{"formula": "HBr-adsorbed GaN(10-10) (surface density 4.1 HBr nm⁻², no preadsorbed species)", "case": "A = 0.99 nm² per surface cell", "xc": "r²SCAN+rVV10", "remark": "from a provisional projection", "avg. ICOHP (Ga–N back bonds, intact), before modification, surface Ga binding 1 added Br [eV]": -6.69, "mean ICOHP of the intact Ga–N back bonds after modification, for surface Ga bonded to 1 added Br [eV]": -5.50}
{"formula": "initially bare ZrN(100), after adsorbing 4.8 F per nm²", "case": "0.84 nm² cell", "xc": "r²SCAN+rVV10", "remark": "from a provisional projection", "avg. ICOHP (Zr–N back bonds, intact), before modification, surface Zr binding 1 added F [eV]": -3.69, "mean ICOHP of the intact Zr–N back bonds after modification, for surface Zr bonded to 1 added F [eV]": -3.21}